{"compound": "SrNi₄O₈", "space_group": "No. 166", "method": "CHGNet 0.3.0 (machine-learned potential)", "elastic constant C44 [GPa]": 7.70, "Poisson's ratio (Hill average)": 0.396, "longitudinal speed of sound in a polycrystal [km/s]": 3.754, "transverse speed of sound in a polycrystal [km/s]": 1.558, "elastic Debye temperature [K]": 222.9}
{"compound": "IrSi2", "space_group": "Fm-3m", "method": "DFT-r2SCAN", "elastic constant C44 [GPa]": 38.00, "Poisson's ratio (Hill average)": 0.439, "longitudinal speed of sound in a polycrystal [km/s]": 5.088, "transverse speed of sound in a polycrystal [km/s]": 1.672, "elastic Debye temperature [K]": 228.4}
{"compound": "Au₂Cu₂O₃", "space_group": "No. 141", "method": "MACE-MPA-0 (machine-learned potential)", "elastic constant C44 [GPa]": 15.38, "Poisson's ratio (Hill average)": 0.413, "longitudinal speed of sound in a polycrystal [km/s]": 3.441, "transverse speed of sound in a polycrystal [km/s]": 1.322, "elastic Debye temperature [K]": 187.0}
{"compound": "L10 NiPd", "space_group": "P4/mmm", "method": "EAM (force field)", "elastic constant C44 [GPa]": 79.20, "Poisson's ratio (Hill average)": 0.356, "longitudinal speed of sound in a polycrystal [km/s]": 4.601, "transverse speed of sound in a polycrystal [km/s]": 2.176, "elastic Debye temperature [K]": 309.0}
{"compound": "PrPtPdMg", "space_group": "No. 186", "method": "PET-OMat-S (machine-learned potential)", "elastic constant C44 [GPa]": 36.06, "Poisson's ratio (Hill average)": 0.329, "longitudinal speed of sound in a polycrystal [km/s]": 3.803, "transverse speed of sound in a polycrystal [km/s]": 1.922, "elastic Debye temperature [K]": 231.4}
{"compound": "PbGe₂Se₂Te", "space_group": "No. 156", "method": "MACE-MPA-0 (machine-learned potential)", "elastic constant C44 [GPa]": 3.94, "Poisson's ratio (Hill average)": 0.369, "longitudinal speed of sound in a polycrystal [km/s]": 2.571, "transverse speed of sound in a polycrystal [km/s]": 1.171, "elastic Debye temperature [K]": 130.8}
{"compound": "Ti₂MnF₉", "space_group": "No. 164", "method": "CHGNet 0.3.0 (machine-learned potential)", "elastic constant C44 [GPa]": 37.57, "Poisson's ratio (Hill average)": 0.373, "longitudinal speed of sound in a polycrystal [km/s]": 6.181, "transverse speed of sound in a polycrystal [km/s]": 2.781, "elastic Debye temperature [K]": 371.0}
{"compound": "Co₃Rh₅", "space_group": "No. 123", "method": "DFT-r2SCAN", "remark": "doubtful", "elastic constant C44 [GPa]": 149.4, "Poisson's ratio (Hill average)": 0.296, "longitudinal speed of sound in a polycrystal [km/s]": 5.675, "transverse speed of sound in a polycrystal [km/s]": 3.053, "elastic Debye temperature [K]": 431.2}
{"compound": "MgCuZn₄O₆", "space_group": "No. 143", "method": "SevenNet-l3i5 (machine-learned potential)", "elastic constant C44 [GPa]": 27.58, "Poisson's ratio (Hill average)": 0.388, "longitudinal speed of sound in a polycrystal [km/s]": 5.585, "transverse speed of sound in a polycrystal [km/s]": 2.388, "elastic Debye temperature [K]": 347.9}
{"compound": "MgCd2ZnTe4", "space_group": "P3m1", "method": "PET-OMAD-S (machine-learned potential)", "elastic constant C44 [GPa]": 12.04, "Poisson's ratio (Hill average)": 0.341, "longitudinal speed of sound in a polycrystal [km/s]": 3.349, "transverse speed of sound in a polycrystal [km/s]": 1.645, "elastic Debye temperature [K]": 172.5}
{"compound": "Nb4Zn3", "space_group": "P6/mmm", "system": "on the lattice of Nb4Al3", "method": "PET-OMAD-S (machine-learned potential)", "elastic constant C44 [GPa]": 77.99, "Poisson's ratio (Hill average)": 0.261, "longitudinal speed of sound in a polycrystal [km/s]": 5.283, "transverse speed of sound in a polycrystal [km/s]": 3.006, "elastic Debye temperature [K]": 391.1}
{"compound": "Pb₂AlTaO₆", "space_group": "No. 123", "method": "SevenNet-l3i5 (machine-learned potential)", "elastic constant C44 [GPa]": 96.18, "Poisson's ratio (Hill average)": 0.265, "longitudinal speed of sound in a polycrystal [km/s]": 5.607, "transverse speed of sound in a polycrystal [km/s]": 3.168, "elastic Debye temperature [K]": 451.0}
{"compound": "SnPbAs₂", "space_group": "No. 160", "method": "rVV10", "elastic constant C44 [GPa]": -2.00}
{"compound": "LaNi₄Al₃", "space_group": "No. 166", "method": "PET-OMat-S (machine-learned potential)", "elastic constant C44 [GPa]": 34.53, "Poisson's ratio (Hill average)": 0.327, "longitudinal speed of sound in a polycrystal [km/s]": 5.125, "transverse speed of sound in a polycrystal [km/s]": 2.600, "elastic Debye temperature [K]": 350.0}
{"compound": "Sc5C3N", "space_group": "P63mc", "method": "DFT-PBEsol", "elastic constant C44 [GPa]": 36.72, "Poisson's ratio (Hill average)": 0.374, "longitudinal speed of sound in a polycrystal [km/s]": 7.165, "transverse speed of sound in a polycrystal [km/s]": 3.212, "elastic Debye temperature [K]": 435.0}
{"compound": "Na₂ZnMnCl₆", "space_group": "No. 146", "method": "PET-OMat-S (machine-learned potential)", "elastic constant C44 [GPa]": 9.04, "Poisson's ratio (Hill average)": 0.367, "longitudinal speed of sound in a polycrystal [km/s]": 4.058, "transverse speed of sound in a polycrystal [km/s]": 1.859, "elastic Debye temperature [K]": 219.8}
{"compound": "BaRuO₄", "space_group": "No. 88", "method": "SevenNet-0 (machine-learned potential)", "remark": "not the ground state", "elastic constant C44 [GPa]": 19.12, "Poisson's ratio (Hill average)": 0.351, "longitudinal speed of sound in a polycrystal [km/s]": 4.035, "transverse speed of sound in a polycrystal [km/s]": 1.933, "elastic Debye temperature [K]": 249.6}
{"compound": "CrGa₂S₄", "space_group": "No. 164", "method": "rVV10", "elastic constant C44 [GPa]": 3.67, "largest spin moment on one atom [μB]": 3.128}
{"compound": "Ag₂ScTlS₄", "space_group": "No. 82", "method": "PET-OMat-S (machine-learned potential)", "elastic constant C44 [GPa]": 13.97, "Poisson's ratio (Hill average)": 0.412, "longitudinal speed of sound in a polycrystal [km/s]": 3.622, "transverse speed of sound in a polycrystal [km/s]": 1.403, "elastic Debye temperature [K]": 161.1}
{"compound": "As4GeS8", "space_group": "F-43m", "method": "DFT-PBEsol", "elastic constant C44 [GPa]": 11.22, "median energy of the optical transitions [eV]": 3.445, "Poisson's ratio (Hill average)": 0.399, "longitudinal speed of sound in a polycrystal [km/s]": 3.997, "transverse speed of sound in a polycrystal [km/s]": 1.639, "elastic Debye temperature [K]": 197.2}
{"compound": "Fr₂SnH₆", "space_group": "No. 164", "method": "PET-MAD-S 1.6+D3(BJ) (machine-learned potential)", "elastic constant C44 [GPa]": 9.11, "Poisson's ratio (Hill average)": 0.279, "longitudinal speed of sound in a polycrystal [km/s]": 2.310, "transverse speed of sound in a polycrystal [km/s]": 1.279, "elastic Debye temperature [K]": 154.6}
{"compound": "RbLiWO₄", "space_group": "No. 173", "system": "keeping the RbLiCrO₄ lattice", "method": "PET-OMat-S (machine-learned potential)", "elastic constant C44 [GPa]": 13.63, "Poisson's ratio (Hill average)": 0.361, "longitudinal speed of sound in a polycrystal [km/s]": 3.558, "transverse speed of sound in a polycrystal [km/s]": 1.658, "elastic Debye temperature [K]": 215.2}
{"compound": "In5C3N", "space_group": "P63mc", "method": "PET-MAD-S 1.6+D3(BJ) (machine-learned potential)", "elastic constant C44 [GPa]": 52.82, "Poisson's ratio (Hill average)": 0.282, "longitudinal speed of sound in a polycrystal [km/s]": 5.155, "transverse speed of sound in a polycrystal [km/s]": 2.842, "elastic Debye temperature [K]": 370.4}
{"compound": "Ni₅GaP", "space_group": "No. 123", "method": "SevenNet-l3i5 (machine-learned potential)", "elastic constant C44 [GPa]": 73.90, "Poisson's ratio (Hill average)": 0.352, "longitudinal speed of sound in a polycrystal [km/s]": 5.791, "transverse speed of sound in a polycrystal [km/s]": 2.765, "elastic Debye temperature [K]": 409.4}